Calculated properties

compound  symmetry  case  theory  result
Si5C3  R3m  ε_[0001] = +1%, uniaxial  Tersoff (force field)  E_strained − E_unstrained 1.393 meV atom⁻¹; σ_uniaxial (tensile > 0) 3.677 GPa
ScRh2PtB  P4/mmm  -  DFT-PBEsol  cell volume per atom 13.8 Å3/atom